harmonic transition-state theory on r²SCAN+rVV10//rev-vdW-DF2 predicts that Ru(CH3C(O)CHC(CH2)O)* → Ru* + CH3C(O)CHC(CH2)O* on Ru(0001) (remark: the same calculation in rev-vdW-DF2 missed its lab check on barriers) has a log10(kf/s⁻¹) at 200 °C of 7.1, a log10(kf/s⁻¹) at 300 °C of 8.0, a log10(kf/s⁻¹) at 400 °C of 8.7 and a log10 of the reverse reaction rate per site in s⁻¹ at unit coverages and 300 °C of 7.8.
r2SCAN predicts that the beryllium-carbon pair (BeB–CN) in c-BN (defect charge 0, point group C3v) has an average distance between the defect C atom and 3 neighboring B atoms of 1.546 angstrom, an average distance between the defect Be atom and 3 neighboring N atoms of 1.585 angstrom and a total spin moment m_spin of 0 Bohr magnetons.
RPBE//rev-vdW-DF2 gives Pt(CH2CHCH2)2(g) + 1/3 Si3H8(g) → PtSi(s) + 2 CH3CHCH2(g) + 1/3 H2(g) (remark: this method missed its lab check, putting depositions too far uphill) an electronic energy of reaction of -3.06 eV, a reaction free energy at 200 °C with each gas at 1 bar of -3.69 eV, a reaction free energy at 300 °C with each gas at 1 bar of -3.84 eV and a reaction free energy at 400 °C with each gas at 1 bar of -3.99 eV.
r²SCAN+rVV10 gives ZrO2:Ce (Pca2₁, Ce on 6.25% of cation sites) ((111)-oriented film at +2% biaxial strain, single Zr30Ce2O64 special quasirandom structure) (remark: not checked against measurements) a tr(ε^S)/3 (static, relative) of 29.3, a static dielectric constant perpendicular to the film plane at constant strain of 28.3, an average high-frequency dielectric constant ε∞ of 5.17, a static dielectric tensor component ε11 at fixed strain, with 1 along the long axis a of 23.4, a b-axis static k value at fixed strain of 31.2 and a static dielectric constant parallel to the polarization axis c at constant strain of 33.2.
HSE06 on r²SCAN geometries gives an O vacancy (charge +1; the missing O was bonded to 1 In and 2 Zn; nearest metals Zn at 2.0 Å, Zn at 2.3 Å, In at 2.3 Å, Ga at 3.3 Å and Ga at 3.5 Å) in amorphous In-Ga-Zn oxide (In:Ga:Zn = 1:1:2) (remark: not checked against measurements; a learned potential made the glass; it may ionize in a larger cell; this form is never the stable one in HSE06) a standard deviation σ of the entire In, Ga and H hyperfine pattern in ESR of 268.3 mT, a standard deviation of the complete electron paramagnetic resonance line shape from hyperfine coupling to all indium, gallium and hydrogen nuclei but the single largest contributor of 29.6 mT and a PR_spin (fraction of cell, ≈160 atoms) of 0.068.
LAK on r²SCAN geometries predicts that an O atom (bonded to 1 In and 2 Ga; 3.33 Å from the defect) at an O vacancy holding one H (charge -1; as H on metal; the missing O was bonded to 2 In and 1 Zn; nearest metals Zn at 1.7 Å, In at 1.7 Å, In at 2.3 Å, Zn at 3.2 Å and In at 3.3 Å) in amorphous InGaZnO4 of low density (5.53 g/cm³) (remark: such values missed their lab check; a learned potential made the glass; metals trap two of the electrons, and in HSE06 such forms are almost never as stable as charge +1) has a ¹⁷O quadrupole coupling C_Q (eQV_zz/h) of 5.11 MHz.
optB88-vdW//r²SCAN+rVV10 gives the reaction MoCl5 → MoCl4* + Cl* on Cu(111) (clean surface) (0.88 nm² periodic slab model) (remark: not checked against measurements) a ΔEr for forming the adsorbed products from the non-interacting reactants of -2.86 eV.
r²SCAN (VASP) predicts that B_Ge at the (111) intrinsic stacking fault in Ge in Fd-3m, No. 227 (charge state -1) (remark: not checked against measurements) has a ΔE_seg (site adjacent to the fault plane, nearest position, negative = segregation favored) of 0.086 eV and a segregation energy at the lowest-energy site near the fault (negative = bound) of 0.018 eV.
r²SCAN ΔSCF on r²SCAN+rVV10 geometries predicts that a Si atom (in C4H11NSi; bonded to N and 2 C, and to O of the surface) of the adsorbed product of the step O-SiMe2(NMe2)* + H → O-SiMe2(NMeCH2)* + H2 (earlier: SiMe2(NMe2)2 binds at O-H and loses NMe2 as HNMe2) on hydroxylated α-cristobalite SiO2(101) (single silanols, 4.9 OH/nm²) (adsorbed at an areal density of 0.61/nm²) (remark: not checked against measurements; the product may have lower forms) has a ΔEb(Si 2p3/2) vs. gas-phase (CH3)2Si[N(CH3)2]2 (Si bonded to 2 N and 2 C) of 1.09 eV, an initial-state part of the Si 2p3/2 shift (relative to Si bonded to 2 N and 2 C in gaseous SiMe2(NMe2)2) of 1.51 eV and a final-state (screening) part of the Si 2p3/2 shift (relative to Si bonded to 2 N and 2 C in gaseous SiMe2(NMe2)2) of -0.42 eV.
HSE06-D3(BJ)//r²SCAN+rVV10 with a ωB97M-V cluster correction predicts that the etch step (*Si)SiH(OH)2 + H(g) → *Si• + SiH2(OH)2(g) (H• breaking the last Si-Si back bond) on Si(111) capped by a monolayer of H, one on each topmost Si (in-plane supercell area: 1.15 nm2) (remark: not checked against measurements) has a ΔE_rxn (separated reactants → separated products) of -0.92 eV, a ΔE from separated reactants to adsorbed products, prior to desorption of -1.26 eV and an energy of the desorbed gaseous product relative to its adsorbed state of 0.34 eV.
r²SCAN+rVV10 predicts that polar orthorhombic (Pca21) Hf0.5Zr0.5O2 with W on 6.25% of the cation sites and compensating vacancies on 3.12% of the cation sites (stress-free, one quasi-random Zr15Hf14W2O64 cell, uniform polarization reversal through the tetragonal structure) (remark: not checked against measurements; the tetragonal structure is distorted) has a polarisation switching barrier of 49.3 meV per formula unit, a relative energy of the reversed state (initial state = 0, dopants not redistributed) of 2.9 meV per formula unit and a spontaneous polarization Ps (half the switched charge along c) of 54.3 μC/cm2.
r2SCAN gives Co substituting for Rh at the Σ5 (310)[001] symmetric tilt grain boundary in CsCl-type RhAl (substituting on the most compressed Rh site, one solute atom per 0.84 nm²) (remark: not checked against measurements) a ΔE_seg from a substitutional site in bulk RhAl (negative = attractive) of 0.03 eV.
r²SCAN ΔSCF on r²SCAN+rVV10 geometries predicts that a Cl atom (in Cl2H2NZr; bonded to Zr; accepting an H bond from N; Cl-Zr 2.56 Å) of the adsorbed product of the step N-ZrCl3* + NH3 → N-ZrCl2(NH2)* + HCl (earlier: ZrCl4 binds at N-H and loses Cl as HCl) on (0001)-oriented β-Si3N4 with surface concentrations of 6.0 × 10¹⁴ NH2/cm² and 6.0 × 10¹⁴ NH/cm² (adsorbed at an areal density of 0.67/nm²) (remark: not checked against measurements; the product may have lower forms) has a ΔBE(Cl 2p3/2) vs. Cl bonded to Zr in ZrCl4(g) of -4.39 eV, a ΔBE_initial(Cl 2p3/2) vs. Cl bonded to Zr in ZrCl4(g) of -3.46 eV and a core-hole screening part of the Cl 2p3/2 CLS relative to Cl bonded to Zr in an isolated ZrCl4 molecule of -0.93 eV.
DD-r²SCAN predicts that the fluorine-phosphorus pair (FC–PSi) in 4H-SiC (lowest-energy configuration for each charge state) (remark: not checked against measurements) has a charge-state +1 relaxation volume, Fermi level pinned to the valence band edge of 5.6 Å³, a relaxation volume of the defect with charge +1, electron chemical potential at the CBM of 6.1 Å³, a ∂E^f/∂ε_biax, (001) plane, tensile ε > 0, q = +1, EF = VBM of -218 meV/%, a dE_f/dε for uniaxial stress ∥ [100] (ε > 0 in tension, q = +1, EF = E_VBM, min. over orientations) of -116 meV/% and a maximum strain derivative of the defect formation energy over orientations, uniaxial tension along [100], charge state +1, Fermi level at the VBM of -66 meV/%.
r²SCAN+rVV10 predicts that the added Hf atom (originally bonded to 6 F) carrying 1 Me2amd (the surface has 1 F fewer; Me2amd = N,N'-dimethylacetamidinate) on HfF4(100) with one added HfF4 unit (1.52 nm² cell) has an atomic charge of Hf from Bader analysis of 2.79 e, a total ligand charge from Bader analysis of -0.44 e, a Δz of the Hf atom (positive outward) of 0.12 angstrom, a shortest Hf–surface bond length of 2.11 angstrom and a residual coordination number of the Hf atom to the surface of 4.
HSE06 ΔSCF on r²SCAN geometries gives N on O's site next to Ta on Sn's site in rutile SnO2 in P42/mnm (charge 0, atom: Sn with 1 N at 2.06 Å and 5 O at 2.06 to 2.09 Å, 2.1 Å from the defect) (remark: such values missed their lab check, which had only other elements) a Sn 3d core-electron binding energy shift (ΔCEBE) relative to the pristine lattice of -0.29 eV.
PBEsol gives wurtzite GaN with Y on 33.3% of the cation sites ((0001) film at -3% biaxial strain, one quasi-random Ga32Y16N48 cell, uniform polarization reversal through the layered hexagonal structure) (remark: the same calculation in r2SCAN+rVV10 missed its lab check; real films switch at far lower fields) a forward-switching intrinsic Ec, from the steepest gradient of the energy–polarization path of 38.0 MV/cm and a theoretical intrinsic coercivity from the steepest slope of the polarization-reversal path, backward of 39.7 MV/cm.
HISS predicts that V_Ga–3H near the a-HfO2/a-InGa3Zn2O8 interface (3.0 Å deep in a-InGa3Zn2O8, measured from interface 1) (remark: one site in one model; the defect moves or rebonds away from this site; includes a wider rearrangement of the stack; not checked against measurements) has an Eb relative to 3 free H atoms (positive if bound), at fixed charge q = +3 of 15.32 eV and an E_bind(3 H) referenced to free atoms, positive for binding, at EF = EV of a-InGa3Zn2O8 of 15.32 eV.
ωB97M-V//ωB97X-D3(BJ) gives the Cl⁻ + GeCl2Br⁺ ion-pair channel of gas-phase GeCl3Br under electron impact (remark: not checked against measurements) an Eth (thermochemical, 0 K) of 8.49 eV.
r²SCAN+rVV10 with PBEsol's Born charges and ε∞ predicts that the 8-formula-unit anatase TiO2 cell containing 1 substitutional Ga_Ti and 1 interstitial H_i (lowest-energy arrangement identified, zero stress, space group P1, ideal anatase setting with a ≤ b, monodomain, clamped (constant-strain) response at 0 K) (remark: this method missed its lab check) has a smallest principal value of the zero-frequency dielectric tensor of 23.2, a middle principal value of the diagonalised static permittivity tensor of 49.2 and a static relative permittivity εr (maximum principal value) of 54.3.
r²SCAN with HSE06 band edges gives Cr on Cd's site in zinc-blende CdS in F-43m (with the pure elements as reservoirs) (remark: not checked against measurements) a defect formation energy E^f for a mid-gap Fermi level of 0.49 eV and an energetically most favorable charge state, Fermi level halfway between VBM and CBM of 1 e.
r2SCAN predicts that substitutional F on the O site in amorphous Ga-Zn-O (Ga:Zn = 1:5) (oxygen site, original nearest neighbors: Ga 1.84 Å, Zn 1.96 Å, Zn 2.06 Å, Zn 2.15 Å) (remark: a learned potential made the glass; not checked against measurements; one site in one model) has a reaction energy for filling the oxygen vacancy with ½F2 (charge state 0 → +1, Fermi level at the CBM, negative if favorable) of -4.28 eV and a reaction energy for filling the oxygen vacancy with ½F2 (charge state +2 → +1, Fermi level at the CBM, negative if favorable) of -5.36 eV.
HSE06 gives intralayer W interstitial in free-standing monolayer 2H-WS2 (remark: the same atoms are lower as another defect; such sites, shapes and spins missed their lab check) a total spin magnetisation (q = +1) of 1 Bohr magnetons, a total spin magnetisation (q = 0) of 0.0 Bohr magnetons and a total spin magnetisation (q = -1) of 1 Bohr magnetons.
HSE06 on r²SCAN geometries gives the laterally shifted antiphase boundary on (110) in GaSb in F-43m, No. 216 (after in-plane rigid-body translation from the ideal structure, repeat period 30 Å) (remark: not checked against measurements) a theoretical band gap of the unfaulted crystal of 0.763 eV.
r²SCAN+rVV10//rev-vdW-DF2 gives HBr(ads) on Mo(111) (remark: the same calculation in rev-vdW-DF2 missed its lab check on binding energies) a harmonic-oscillator adsorption free energy at 10 Pa, 200 °C of 0.52 eV, a harmonic-oscillator adsorption free energy at 10 Pa, 300 °C of 0.73 eV and a harmonic-oscillator adsorption free energy at 10 Pa, 400 °C of 0.94 eV.
transition-state theory on HSE06-D3(BJ)//r²SCAN+rVV10 gives the reaction SiHCl3(g) → SiHCl2* + Cl* (dissociative adsorption; SiHCl2 goes to the Sn atom and Cl to the Si atom) at the two atoms of one dimer (bare Si and bare Sn) on otherwise hydrogen-covered silicon (001)-(2×1) surface (2.36 nm² simulation cell) (remark: r2SCAN+rVV10 missed its lab check on barriers) a log rate (base 10, s⁻¹ per free site) with the gas at 1 Torr as the initial state, at 400 °C of 0.9, a log rate (base 10, s⁻¹ per free site) with the gas at 1 Torr as the initial state, at 600 °C of 1.0, a log rate (base 10, s⁻¹ per free site) with the gas at 1 Torr as the initial state, at 800 °C of 1.1, a log rate (base 10, s⁻¹ per free site) with the gas at 1 Torr as the initial state, at 1000 °C of 1.2, a log10 k (s⁻¹) for barrier crossing from the adsorbed state, 400 °C of 8.2 and a log10 k (s⁻¹) for barrier crossing from the adsorbed state, 600 °C of 9.0.
PBE0-D3(BJ)/SMD//B3LYP-D4 gives the aqueous cleavage of the Si-N bond of Si(NH2)2F-NH2 (a cluster model of silicon nitride) by H3PO4 (3 further explicit waters, etchant at 1 mol/L, associative path) (remark: this method missed its lab check; in ωB97M-V/SMD it lies below a neighboring minimum, so is no barrier from that side) a Gibbs free energy of the fourth transition state (H transfer) relative to the separated reactants at 25 °C of -60.3 kJ/mol.
r²SCAN-D4/SMD//B3LYP-D4 gives the O–O-preserving pathway for Hf–N cleavage by H2O2(aq) in a Hf(OH)3-NH2 cluster representing the oxidized surface of hafnium nitride (3 additional explicit waters, etchant concentration 1 mol/L, via initial coordination of the entering group to the metal) (remark: this method missed its lab check; the change with temperature is unreliable; the metal has fewer neighbors than in many solids, so may react far more easily than its film; the metal may hold too few waters; ωB97M-V's barriers on metals are below measured ones) a log₁₀(k_TST/s⁻¹) per bond (80 °C, [etchant] = 1 M) of 5.3.
PBE0-D3(BJ)//ωB97X-D3(BJ) gives the gas-phase dissociative electron attachment e⁻ + Fe(acac) → Fe + acac⁻ (acac: acetylacetonato) (remark: not checked against measurements; a ground state's spin is unsure) an Eth (thermochemical, 0 K) of 0.84 eV.
ωB97M-V//ωB97X-D3(BJ) predicts that the gas-phase ion-pair formation e⁻ + GeH2(NMe3) → GeH2⁻ + NMe3⁺ + e⁻ (remark: not checked against measurements) has an Eth (thermochemical, 0 K) of 7.87 eV.
r²SCAN-D4//ωB97X-D3(BJ) gives the product complex of the gas-phase ligand exchange Ni(CH2CHCH2)Cp + Si2H6 → NiHCp + CH2CHCH2SiH2SiH3 (spin singlet) (remark: not checked against measurements) an enthalpy relative to the separated reactants at 298 K of -49.6 kJ/mol.
HISS gives host Zn-O bond close to the interface of an amorphous SiO2 film on amorphous InGaZnO4 (0.6 Å into the amorphous SiO2 from interface 1, total charge 0, reaction: among the atoms of Zn-O + NH3, a step that breaks In-O, In-O, Zn-O, Zn-O, Zn-O, Si-N and N-H and forms In-O, Zn-N, Zn-O, Zn-N and O-H) (remark: one path at one site in one model; a more direct path may be much lower; may include a change elsewhere in the stack; not checked against measurements) a transition-state energy relative to the isolated neutral site and gas-phase NH3 of 3.63 eV.